Task: estimate the r2SCAN on r2SCAN+rVV10 geometries result for a Cl atom (in Cl2HSi; bonded to Si; Cl-Si 2.03 Å) of reacted SiHCl3 (split into Cl2HSi (on O) and Cl (on Zn)) on fluorinated wurtzite ZnO(10-10) with 11.9 F per nm² (at a coverage of 0.75/nm²) (remark: the surface is metastable, as it has a lower form; other products may be lower).
Answer: ground-state q_Bader(Cl) -0.72 e, Bader charge on Cl in the core-hole state, including the charge of the hole 0.03 e and Bader electrons gained by the adsorbate upon core-hole creation (overestimates the charge transfer) 0.14

Q: What does r2SCAN on r2SCAN+rVV10 geometries give for a surface Cl atom (bonded to Ga of the adsorbate; 0.6 Å below the adsorbate-free surface's top heavy atom) beside reacted GaEt3 (split into C4H10ClGa (with Cl from the slab, on Cl) and C2H5 (on Ge)) on (100)-oriented Si0.5Ge0.5 in the 2×1 dimer reconstruction with one chemisorbed Cl at every dimer atom (at a coverage of 0.82/nm²) (remark: one random arrangement of the alloy; other products may be lower)?
A: The ground-state q_Bader(Cl) is -0.67 e and the Bader charge on Cl in the core-hole state, including the charge of the hole is 0.00 e.

Q: What does r2SCAN on r2SCAN+rVV10 geometries give for a Cl atom (bonded to Al, and to 2 Hf of the surface; Cl-Al 2.39 Å, Cl-surface Hf 2.53 to 2.80 Å) of intact adsorbed AlCl3 on pristine (001) facet of m-HfO2 (at a coverage of 0.95/nm²) (remark: the surface is metastable, as it has a lower form; at best metastable, as a reacted form is lower)?
A: The ground-state q_Bader(Cl) is -0.72 e, the Bader charge on Cl in the core-hole state, including the charge of the hole is -0.02 e and the Bader electrons gained by the adsorbate upon core-hole creation (overestimates the charge transfer) is 0.25.

Task: estimate the r2SCAN on r2SCAN+rVV10 geometries result for a Cl atom (bonded to Ta; Cl-Ta 2.23 Å) of intact adsorbed TaCl5 on Si(100)-(2×1), with one F on each dimer atom (coverage 0.85 per nm²).
Answer: ground-state q_Bader(Cl) -0.42 e

Task: estimate the r2SCAN result for an added Cl atom (bonded to 1 Al at 2.24 Å and 2 Hf at 2.59 to 2.63 Å; 1.9 Å into the amorphous HfO2 from the electrode's outer plane) at Cl on O's site (1.9 Å into the amorphous HfO2 from the electrode's outer plane) in a stack of Ti3AlC(001)/a-HfO2/Ti3AlC(001) stack (remark: one small model of the interface; the stack's own moments are left out).
Answer: q_Bader(Cl) in the ground state -0.90 e and on-site electron population difference, core-hole state minus ground state, in bands within ~1 eV of EF 0.00

Q: What does r2SCAN on r2SCAN+rVV10 geometries give for a Cl atom (in Cl3Zr; bonded to Zr; one of 3 alike) of the adsorbed product of the step O-H* + ZrCl4 → O-ZrCl3* + HCl on Ge(100)(2×1) with 0.5 ML OH and 0.5 ML H paired on each dimer, with OH confined to one side of the row (at a coverage of 0.78/nm²) (remark: the product may have lower forms)?
A: The ground-state q_Bader(Cl) is -0.69 e, the Bader charge on Cl in the core-hole state, including the charge of the hole is 0.01 e, the Bader electrons gained by the adsorbate upon core-hole creation (overestimates the charge transfer) is 0.17 and the range (max − min) of Cl 2p3/2 shifts over like atoms in the initial-state approximation is 0.16 eV.

Task: estimate the r2SCAN on r2SCAN+rVV10 geometries result for a Cl atom (bonded to Al of the surface) of reacted HfCl4 (split into Cl3Hf (on F) and Cl (on Al)) on fluorinated α-phase Al2O3(1-102) with terminal F at 8.2 nm⁻² and bridging F at 8.2 nm⁻² (at a coverage of 0.82/nm²) (remark: the surface is metastable, as it has a lower form; other products may be lower).
Answer: ground-state q_Bader(Cl) -0.75 e, Bader charge on Cl in the core-hole state, including the charge of the hole 0.08 e and Bader electrons gained by the adsorbate upon core-hole creation (overestimates the charge transfer) 0.16

Q: What does r2SCAN on r2SCAN+rVV10 geometries give for a Cl atom (bonded to Zr of the surface; accepting an H bond from O) of intact adsorbed Si(nPr)Cl3 on monoclinic ZrO2(-111) hydroxylated to 4.5 bridged OH groups/nm² (at a coverage of 0.75/nm²) (remark: partly dissociated, with a bond stretched by over 18%; at best metastable, as a reacted form is lower; a bond of the surface opens)?
A: The ground-state q_Bader(Cl) is -0.74 e, the Bader charge on Cl in the core-hole state, including the charge of the hole is -0.02 e and the Bader electrons gained by the adsorbate upon core-hole creation (overestimates the charge transfer) is 0.20.

Q: What does r2SCAN on r2SCAN+rVV10 geometries give for a Cl atom (in ClMoO2; bonded to Mo, and to Cu of the surface) of the adsorbed product of the step MoO2Cl2 → MoO2Cl* + Cl* on bare Cu(110) (coverage 0.93 per nm²) (remark: not fully relaxed in its magnetic state; the product may have lower forms)?
A: The ground-state q_Bader(Cl) is -0.54 e, the Bader charge on Cl in the core-hole state, including the charge of the hole is -0.02 e and the Bader electrons gained by the adsorbate upon core-hole creation (overestimates the charge transfer) is 0.69.

Q: What does r2SCAN give for cleavage through a sheet of Cl on N sites in the (100) plane of cubic titanium mononitride [Fm-3m, No. 225] (2.79 Cl/nm² (1 per 4 in-plane primitive cells), charge-neutral cell, cleavage between planes 2.12 Å apart, Ti and N outermost on both faces, Cl on the relaxed post-cleavage surface)?
A: The Cl Bader charge is -0.79 e, the minimum Cl-Ti distance is 2.73 Å and the vertical position of Cl with respect to the outermost host atom (positive outward) is 1.48 Å.

Task: estimate the r2SCAN on r2SCAN+rVV10 geometries result for a Cl atom (bonded to Si, and to Ru of the surface; one of 2 alike) of intact adsorbed SiMe2Cl2 on bare Ru(0001) surface (at a coverage of 0.99/nm²) (remark: at best metastable, as a reacted form is lower).
Answer: ground-state q_Bader(Cl) -0.74 e, Bader charge on Cl in the core-hole state, including the charge of the hole -0.14 e and Bader electrons gained by the adsorbate upon core-hole creation (overestimates the charge transfer) 0.43

Q: What does r2SCAN on r2SCAN+rVV10 geometries give for a Cl atom (bonded to Si, and to La of the surface) of intact adsorbed SiMe3Cl on bare hexagonal La2O3(0001) (coverage 0.83 per nm²) (remark: at best metastable, as a reacted form is lower; a little less sure, as it converged slowly)?
A: The Bader charge on Cl in the core-hole state, including the charge of the hole is -0.01 e and the Bader electrons gained by the adsorbate upon core-hole creation (overestimates the charge transfer) is 0.10.

Q: What does r2SCAN on r2SCAN+rVV10 geometries give for a Cl atom (bonded to Si and Ni of the surface) of reacted NbCl5 (split into Cl3Nb (on Ni and Si), Cl (on Si) and Cl (on Ni and Si)) on bare (010) surface of NiSi (space group Pnma, b < a and b < c) (at a coverage of 0.89/nm²) (remark: the thin slab distorts; the surface is metastable, as it has a lower form; other products may be lower)?
A: The ground-state q_Bader(Cl) is -0.68 e, the Bader charge on Cl in the core-hole state, including the charge of the hole is -0.07 e and the Bader electrons gained by the adsorbate upon core-hole creation (overestimates the charge transfer) is 0.49.

Q: What does r2SCAN on r2SCAN+rVV10 geometries give for a Cl atom (bonded to In of the surface) of reacted Cl2 (split into Cl (on In) and Cl (on As)) on pristine In0.5Ga0.5As (110) facet (at a coverage of 0.69/nm²) (remark: the alloy is an ordered stand-in; other products may be lower)?
A: The ground-state q_Bader(Cl) is -0.62 e, the Bader charge on Cl in the core-hole state, including the charge of the hole is 0.06 e and the Bader electrons gained by the adsorbate upon core-hole creation (overestimates the charge transfer) is 0.29.

Q: What does r2SCAN on r2SCAN+rVV10 geometries give for a Cl atom (bonded to Zr; one of 4 alike) of intact adsorbed ZrCl4 on α-quartz SiO2(10-10) bearing 7.6 vicinal Si-OH per nm² (at a coverage of 0.76/nm²)?
A: The ground-state q_Bader(Cl) is -0.61 e, the Bader charge on Cl in the core-hole state, including the charge of the hole is 0.08 e, the Bader electrons gained by the adsorbate upon core-hole creation (overestimates the charge transfer) is 0.08 and the range (max − min) of Cl 2p3/2 shifts over like atoms in the initial-state approximation is 0.40 eV.

Task: estimate the r2SCAN on r2SCAN+rVV10 geometries result for a Cl atom (bonded to Ga of the surface) of reacted Cl2 (split into Cl (on As) and Cl (on Ga)) on pristine GaAs (110) facet (at a coverage of 0.74/nm²) (remark: other products may be lower).
Answer: ground-state q_Bader(Cl) -0.61 e, Bader charge on Cl in the core-hole state, including the charge of the hole 0.07 e and Bader electrons gained by the adsorbate upon core-hole creation (overestimates the charge transfer) 0.30

Task: estimate the r2SCAN result for a Cl interstitial defect in tetragonal Ti2CN [I41/amd, No. 141] (another low site, Cl takes a site of N and pushes that atom out, Cl next to 6 Ti and 7 C and 4 N, one N atom moved from its own site to a site of C, host C displaced off the lattice sites, 0.03 Å from the nearest ideal N site).
Answer: Cl Bader charge -0.84 e and Cl Bader volume 15.2 Å^3

Q: What does r2SCAN on r2SCAN+rVV10 geometries give for a Cl atom (bonded to S; one of 2 alike) of intact adsorbed SOCl2 on Ir(111) with one fcc-bound O atom per four top-layer Ir atoms (2×2 periodicity) (at a coverage of 0.98/nm²) (remark: at best metastable, as a reacted form is lower)?
A: The ground-state q_Bader(Cl) is -0.24 e, the Bader charge on Cl in the core-hole state, including the charge of the hole is 0.12 e and the Bader electrons gained by the adsorbate upon core-hole creation (overestimates the charge transfer) is 0.77.

Task: estimate the r2SCAN on r2SCAN+rVV10 geometries result for a Cl atom (bonded to 2 Ga of the surface) of reacted Si2Cl6 (split into Cl4Si2 (on Ga and N) and 2 × Cl (on Ga)) on pristine GaN (10-10) facet (at a coverage of 1.01/nm²) (remark: other products may be lower).
Answer: ground-state q_Bader(Cl) -0.60 e, Bader charge on Cl in the core-hole state, including the charge of the hole 0.02 e and Bader electrons gained by the adsorbate upon core-hole creation (overestimates the charge transfer) 0.28

Q: What does r2SCAN on r2SCAN+rVV10 geometries give for a Cl atom (bonded to B; accepting 2 H bonds from O; one of 3 alike) of intact adsorbed BCl3 on hydroxylated MgO(111), with 13.1 bridging OH per nm² (coverage 1.09 per nm²) (remark: a bond of the surface opens)?
A: The ground-state q_Bader(Cl) is -0.72 e, the Bader charge on Cl in the core-hole state, including the charge of the hole is 0.02 e, the Bader electrons gained by the adsorbate upon core-hole creation (overestimates the charge transfer) is 0.16 and the range (max − min) of Cl 2p3/2 shifts over like atoms in the initial-state approximation is 0.16 eV.